At the DFT (PBEsol) level, a (100) slab of orthorhombic MgS$_3$Zn$_2$ (Cmc2$_1$) (5.8-Å-thick slab) shows an E$_{vac}$ − E$_{VBM}$ of 6.59 eV.